Task: estimate the SOGGA result for Hg5ZnS2Te4 (#156) (cell parameters taken from Cd5ZnS2Te4).
Answer: theoretical bandgap energy 0.00 eV

Q: What does r2SCANh give for Al3BAs3Sb (#38) (ε_[001] = -3%, uniaxial)?
A: The theoretical bandgap energy is 1.45 eV.

Q: What does GGA-PBEsol give for PdCoAuIn (#47)?
A: The theoretical bandgap energy is 0.00 eV.

Task: estimate the GW (G₀W₀@PBE) result for La2ZnPtO6 (#148).
Answer: theoretical bandgap energy 3.18 eV

Task: estimate the r²SCAN result for PdAuSb2 (#164).
Answer: theoretical bandgap energy 0.00 eV

Q: What does HSE06 give for Mo2Ni (#140)?
A: The theoretical bandgap energy is 0.00 eV.

Q: What does HSE06 give for TiNb5NiPt (Pmm2) (-0.75% biaxial strain in the (100) plane)?
A: The theoretical bandgap energy is 0.00 eV.

Q: What does GW (G₀W₀@PBEsol) give for C14H8S2 (#14) (pressurized to 2 GPa)?
A: The theoretical bandgap energy is 3.77 eV.

In experiments on AgBi2 (phase not stated), the band gap is 0 eV (a metal, no gap).
Task: estimate the mBEEF result for AgBi2 (#164).
Answer: theoretical bandgap energy 0.00 eV

Task: estimate the CAM-B3LYP result for Mg6TiO8 (#225) (ε_[001] = +1%, uniaxial).
Answer: theoretical bandgap energy 8.77 eV

Q: What does r²SCAN give for IrCo5Ni (#63)?
A: The theoretical bandgap energy is 0.00 eV.

Task: estimate the HLE17 result for C2N2Te3 (Pnma) (at 1 GPa).
Answer: theoretical bandgap energy 1.64 eV

Task: estimate the HSE06 result for Cd2Si (Fm-3m).
Answer: theoretical bandgap energy 0.00 eV

Task: estimate the HSE06 result for KBa2O6I (#148) (remark: doubtful: the cell's symmetry or starting geometry may have kept it from a lower structure).
Answer: theoretical bandgap energy 4.89 eV

Task: estimate the HSE06 result for Ba2CoLiN (P4/mmm).
Answer: theoretical bandgap energy 0.00 eV

Task: estimate the HSE06 result for MgHf3N (#221).
Answer: theoretical bandgap energy 0.00 eV

Task: estimate the r²SCAN result for monoclinic AlNbO4 (C2/m) (+4.5% shear strain between [100] and [010]).
Answer: theoretical bandgap energy 4.01 eV

Q: What does GGA-PBEsol give for LiAg2PCl6 (#146)?
A: The theoretical bandgap energy is 2.81 eV.

Q: What does r²SCAN give for NbAl2Co (#139) (AFM stacking of FM (110) layers)?
A: The theoretical bandgap energy is 0.00 eV.

Q: What does HSE06 give for InAl3SbAs3 (#156) (under biaxial strain of -1% in the (0001) plane)?
A: The theoretical bandgap energy is 1.22 eV.

Q: What does r2SCAN0 give for MgAgScSe3 (#8)?
A: The theoretical bandgap energy is 3.62 eV.

Task: estimate the HSE06+D3 result for SnIBr2 (#12) ((001) in-plane biaxial strain of -3%, no out-of-plane cell relaxation).
Answer: theoretical bandgap energy 2.91 eV

Task: estimate the optB86b-vdW result for Ir3Pt (#139).
Answer: theoretical bandgap energy 0.00 eV

Q: What does HSEsol give for Pb2MgZnTe4 (Pmmm)?
A: The theoretical bandgap energy is 0.00 eV.